Calculated properties

formula, system, theory, remark, result
β-Si₃N₄(0001) terminated with 6.0 OH nm⁻² and 6.0 NH nm⁻², "ordered monolayer of the aminosilane C8H21NSi (O-H* + R-SiMe2(NMe2) → O-SiMe2R* + HNMe2, R = butyl), 2 molecules per nm², 1 per cell", r2SCAN+rVV10 on rev-vdW-DF2 geometries, this kind of calculation missed its lab check; such changes were mostly too negative, "work function change upon coating (vacuum level shift, no band bending) -1.11 eV"
one cobalt atom on an unsupported 1H-phase WS₂ monolayer with one sulfur vacancy on the upper side, -, rev-vdW-DF2 on r2SCAN+rVV10 geometries, not checked against measurements, "through-sheet diffusion barrier from above, starting at the landing site 3.80 eV; through-sheet diffusion barrier from below, starting at the landing site 2.51 eV"
Si(001)-(2×1) with no spectator adsorbates around the reaction site, "reaction SiH2Cl* → SiH2* + Cl* (decomposition of an adsorbed fragment; the group's Cl moves to a surface Si atom that is three or more bonds from its site, and its Si atom bonds to a surface Si atom that is two bonds from its site) at the two atoms of one dimer (Si-SiH2Cl and Ge-Cl), 2.36 nm² cell", r2SCAN+rVV10, not checked against measurements, ΔEr (product at best site found) -0.83 eV
the (114)[1-10] symmetric tilt grain boundary in C11b MoSi2, -, r2SCAN + Landauer transport, "this method missed its lab check on pure metals' clean boundaries; may not be converged; sensitive to the cell, as the crystal has few channels", specific resistance 6.87 fΩ m²; average reflection probability R 48.3 %; Landauer conductance per unit area 0.07033 ×10¹⁵ S/m²